Simulation summary

Compound & System & Theory & Remark & Ruthenium-carbon distance in the activated complex (bond being broken) [Å] & Magnitude of the imaginary frequency at the transition state in the rigid-slab approximation [cm^-1] & Transition-state net Bader charge of the adsorbate [e] & Zero-point energy correction to the forward activation energy [eV] \\
\hline
Ru(CO)4* → Ru(CO)3* + CO* step on Al-terminated RuAl(100) already holding 5.6 CH3* per nm² & lateral cell area: 1.07 nm² & rev-vdW-DF2 & the layer rearranges into a higher form than its reference, and a lower one may exist & 2.78 & 70 & -2.30 & -0.02 \\
reaction Ru(tmm)(CO)3* → Ru(CO)3* + tmm* on Ru(10-15) precovered with 2.4 tmm per nm² & 1.69 nm² cell, tmm: trimethylenemethane & rev-vdW-DF2 & the barrier may be far too high, as the path may not begin at the reactant's lowest pose & 2.75 & 170 & -1.59 & -0.13 \\
reaction Ru(CO)4* → Ru(CO)3* + CO* on Ru/Si-terminated CsCl-type RuSi(110) precovered with 3.1 N(CH3)2 per nm² & lateral cell area: 0.97 nm² & rev-vdW-DF2 & the surface itself rearranges & 3.48 & 28 & -0.74 & 0.02 \\